r2SCAN+rVV10 predicts that O4Pt (C2/m) has a bulk-to-shear modulus ratio of 1.68, a speed of longitudinal sound waves of 3.55 km s⁻¹, a transverse wave speed c_T of 2.04 km s⁻¹, an average elastic wave velocity v_m of 2.27 km s⁻¹, a T_Debye of 287 K and a glass limit of κ_lat of 0.76 W/(m K).
r2SCAN gives MoNi2Pt6 (C2/m) an atomic volume of 14.2 A^3/atom.
r2SCAN predicts that As2CoU (P4/nmm) has a ħω_p (intraband, unscreened) of 3.62 eV, a smallest eigenvalue of the unscreened plasma frequency tensor of 1.31 eV, an energy of the lowest-lying plasmon of 17.60 eV, a solar energy absorption of an opaque layer of 47 %, a luminous transmittance of a 10 nm thick film of 25 % and a hyperbolic bandwidth of 0.00 eV.
r2SCAN+rVV10 predicts that TlAuI3 (C2/m) has a density of states effective mass for electrons of 1.5 m0, a N_C (300 K) of 4.6e+19 cm^-3, an E_CB2 − E_CB1 of 2.43 eV, a hole effective mass m_h* of 0.67 m0, a hole density-of-states effective mass of 1.6 m0 and a valence-band effective DOS at 300 K of 5e+19 cm^-3.
r2SCAN+rVV10 gives Rb3Te6Th2Y (C2/m) an avg. Bader vol. (Rb) of 29.3 Å3, an avg. Bader vol. (Y) of 17.3 Å3, an avg. Bader vol. (Th) of 25.5 Å3 and an avg. Bader vol. (Te) of 48.6 Å3.
r2SCAN predicts that PdY2 (I4/mmm) has an interband contribution to ε_2 at 0.5 eV of 19, an interband contribution to ε_2 at 0.75 eV of 19, an interband contribution to ε_2 at 1 eV of 28, an interband contribution to ε_2 at 1.25 eV of 25, an interband contribution to ε_2 at 1.5 eV of 23 and an interband contribution to ε_2 at 2 eV of 14.
r2SCAN+U gives BaO8V4 (C2/m) an effective hole mass parallel to a of 0.85 m0, a hole effective mass along the b axis of 3.2 m0 and a hole effective mass perpendicular to the ab plane of 32 m0.
r2SCAN gives In4PtZn (P4/mmm) an interband contribution to ε_2 at 3 eV of 8.6 and an interband contribution to ε_2 at 5 eV of 4.7.